Computed values

At the rev-vdW-DF2 level, HCO on Mo(321) with preadsorbed ethylbenzene (1.2 molecules/nm²) (1.67 nm² cell, PhEt: ethylbenzene) (remark: this method missed its lab check on clean surfaces) shows a formation energy (against CH4(g), H2O(g) and H2(g)) of 0.20 eV.
According to optB88-vdW//rev-vdW-DF2, SiH₃ adsorbate on delta-Ni₂Si(100) indexed with b < a < c, Ni termination, precovered with CH₃ at 7.6 nm⁻² (in-plane cell area 1.05 nm²) (remark: the same calculation in rev-vdW-DF2 missed its lab check on clean surfaces; the search may have missed a lower arrangement of the layer) has a formation energy (against SiH4(g) and H2(g)) of -0.10 eV and a change in adsorption energy from the clean surface (positive if weaker) of 1.54 eV.
According to hybrid DFT (HSE06), an N vacancy near the interface of Si2N2O on Si(001) (3.3 Å into the amorphous Si2N2O from interface 1, at a site bonded to 3 Si, Fermi level at the VBM of Si, against N2 molecules) (remark: one site in one model; not checked against measurements) has a formation energy (charge +1) of 3.87 eV, a formation energy (charge 0) of 4.42 eV and a formation energy (charge -1) of 5.46 eV.
At the RPBE//rev-vdW-DF2 level, CH₂CHCH₂* on Si-terminated NiSi₂(111) precovered by CH₃* at 5.2 nm⁻² (in-plane cell area 1.15 nm²) (remark: the same calculation in rev-vdW-DF2 missed its lab check on clean surfaces) shows a formation energy (against CH4(g) and H2(g)) of 3.77 eV and a change in adsorption energy from the clean surface (positive if weaker) of 0.61 eV.
At the DFT (r2SCAN) level, interstitial C near the interface of SiO2 on 4H-SiC(11-20) (2.5 Å into the amorphous SiO2 from interface 2, bonded to 2 O + 1 Si at charge +2, bonded to 2 O + 1 Si at charge -2, Fermi level at the VBM of 4H-SiC, against graphite) (remark: one site in one model; includes a wider rearrangement of the stack; the defect moves or rebonds away from this site; not checked against measurements) shows a formation energy (charge +1) of 2.44 eV.
At the HISS level, oxygen interstitial close to the amorphous Al₂O₃/amorphous InGaZnO₄ interface (3.0 Å into the amorphous InGaZnO4 from interface 2, bonded to 1 In + 1 O + 1 Zn at charge 0, bonded to 1 Al + 2 In + 1 Zn at charge -2, Fermi level at the VBM of amorphous InGaZnO4, against O2 molecules) (remark: one site in one model; not checked against measurements) shows a formation energy (charge 0) of 0.86 eV.
At the r2SCAN+rVV10//rev-vdW-DF2 level, CH₃O* on Ir(111) with C5H5 preadsorbed at 1.9 nm⁻² (in-plane cell area 1.61 nm²) (remark: the same calculation in rev-vdW-DF2 missed its lab check on clean surfaces; the layer has a lower arrangement that the search missed) shows a formation energy (against CH4(g), H2O(g) and H2(g)) of 1.07 eV.
According to hybrid DFT (HSE06), Sn on Ga's site near the interface of amorphous HfO2 on amorphous InGa3Zn2O8 (0.4 Å into the amorphous InGa3Zn2O8 from interface 2, at a site bonded to 4 O, Fermi level at the VBM of amorphous InGa3Zn2O8, against grey Sn and α-Ga) (remark: one site in one model; a hybrid's energy for a metal is a doubtful reference; not checked against measurements) has a formation energy (charge +1) of -0.66 eV and a formation energy (charge 0) of 2.73 eV.
According to optB88-vdW//rev-vdW-DF2, CH₂CHCC on the Si/Ti-terminated C54 TiSi₂(131) surface (a < b < c setting) (remark: the same calculation in rev-vdW-DF2 missed its lab check) has a formation energy (against CH4(g) and H2(g)) of 3.90 eV.
At the HSE06 (relaxed in HSE06) level, interstitial O in amorphous InGaZnO4 of low density (5.24 g/cm³) (mean over sites, Fermi level at the conduction band minimum, against ½O2) (remark: a learned potential made the glass; not checked against measurements, and a related check on crystals missed) shows a formation energy (charge -1) of 0.11 eV.
At the rev-vdW-DF2 level, surface-bound cyclo-C(CH)CHCHCHCH on Si-terminated, (210)-oriented HfSi (unit cell with b < c < a) (remark: this method missed its lab check) shows a formation energy (against CH4(g) and H2(g)) of 6.01 eV.
According to optB88-vdW//rev-vdW-DF2, SiH2CH3 adsorbed on Co/Si-terminated CoSi(100) precovered with 8.5 Cl per nm² (1.17 nm² cell) (remark: the same calculation in rev-vdW-DF2 missed its lab check on clean surfaces; the surface itself rearranges; the layer rearranges into a higher form than its reference, and a lower one may exist) has a formation energy (against CH4(g), SiH4(g) and H2(g)) of 0.51 eV and a change in adsorption energy from the clean surface (positive if weaker) of 1.37 eV.
According to rev-vdW-DF2, NH₂ adsorbed on Ru(0001) already carrying 11.8 F adatoms per square nanometre (in-plane cell area 1.02 nm²) (remark: this method missed its lab check on clean surfaces) has a formation energy (against NH3(g) and H2(g)) of -0.43 eV and a change in adsorption energy from the clean surface (positive if weaker) of 0.32 eV.
According to hybrid DFT (HSE06), a vacant oxygen site near the boundary between amorphous Al₂O₃ and the (2̄01) face of β-phase Ga₂O₃ (1.4 Å into the amorphous Al2O3 from interface 1, at a site bonded to 3 Al, Fermi level at the VBM of β-Ga2O3, against O2 molecules) (remark: one site in one model; a lower structure may be missing; not checked against measurements) has a formation energy (charge +2) of -0.78 eV.
According to rev-vdW-DF2, CHCCCHCHCC adsorbed on the Rh(100) surface (remark: this method missed its lab check) has a formation energy (against CH4(g) and H2(g)) of 6.95 eV.
According to optB88-vdW//rev-vdW-DF2, CH₂CHCH₂ adsorbed on a PtSi(011) slab (axes b < a < c), Si-terminated and precovered with 12.7 Pt per nm² (in-plane cell area 1.58 nm²) (remark: the same calculation in rev-vdW-DF2 missed its lab check on clean surfaces; the surface itself rearranges; the layer rearranges into a lower form than its reference; the layer has a lower arrangement that the search missed; the layer is metastable) has a formation energy (against CH4(g) and H2(g)) of 1.95 eV.
According to optB88-vdW//rev-vdW-DF2, AlH(CH₃) on the Al-terminated (110) surface of D0₂₃ ZrAl₃ (remark: the same calculation in rev-vdW-DF2 missed its lab check) has a formation energy (against Al(s) and CH4(g)) of -0.26 eV.
According to HISS, a Si vacancy near the interface of SiO2 on Si(001) (model 3) (0.5 Å into the Si from interface 1, at a site bonded to 4 Si, Fermi level at the VBM of Si, against Si) (remark: one site in one model; includes a wider rearrangement of the stack; not checked against measurements) has a formation energy (charge 0) of 0.81 eV.
At the DFT (r2SCAN) level, the N_O defect in a-Ga-Zn-O (Ga/Zn = 2/1) (mean across sites, EF at CBM, reservoirs ½N₂ and ½O₂) (remark: a learned potential made the glass; not checked against measurements, and a related check on crystals missed; a single hole may be bound too weakly) shows a formation energy (charge 0) of 4.49 eV.
At the HSE06 (relaxed in HSE06) level, O_i in a-In-Ga-Zn-O (In:Ga:Zn = 2:1:3) (at a site where it rests at charge 0 as a peroxide ion, with O bonded to Zn at 1.98 Å, Zn at 2.06 Å, Zn at 2.07 Å, and O bonded to Zn at 1.92 Å, In at 2.20 Å, Fermi level at the conduction band minimum, against ½O2) (remark: a learned potential made the glass; not checked against measurements, and a related check on crystals missed; one site in one model) shows a formation energy (charge 0) of 0.65 eV, a formation energy (charge -1) of 0.19 eV and a formation energy (charge -2) of -1.02 eV.
According to DD-PBE0, the N_O defect in a-Ga-Zn-O (Ga/Zn = 1/1) (site: O, original coordination: 2 Ga (1.85, 1.89 Å) + 1 Zn (1.97 Å), Fermi level: CBM, reference states: ½N₂ and ½O₂) (remark: a learned potential made the glass; not checked against measurements, and a related check on crystals missed; one site in one model; includes a lasting rearrangement of the glass) has a formation energy (charge -1) of 2.58 eV.
At the HISS level, interstitial hydrogen near the interface of amorphous SiO₂ on (2̄01) β-Ga₂O₃ (5.9 Å into the amorphous SiO2 from interface 2, bonded to 1 O at charge +1, bonded to 1 Si at charge -1, Fermi level at the VBM of β-Ga2O3, against H2 molecules) (remark: one site in one model; not checked against measurements) shows a formation energy (charge 0) of 2.29 eV.
At the DFT (r2SCAN) level, oxygen vacancy (V_O) in the vicinity of the HfO₂/GaAs(110) interface (4.2 Å into the amorphous HfO2 from interface 1, the upper (110) face of GaAs against HfO2, at a site bonded to 4 Hf, Fermi level at the VBM of GaAs, against O2 molecules) (remark: one site in one model; a lower electronic state wasn't relaxed; not checked against measurements) shows a formation energy (charge -2) of 9.14 eV.
At the hybrid DFT (HSE06) level, vacant O site near the boundary between non-crystalline HfO₂ and non-crystalline In₂O₃ (1.0 Å from interface 1 in a-HfO₂, coordinated by 3 Hf and 1 In, EF at the a-In₂O₃ VBM, chemical potential referenced to O₂ molecules) (remark: one site in one model; not checked against measurements) shows a formation energy (charge 0) of 4.89 eV.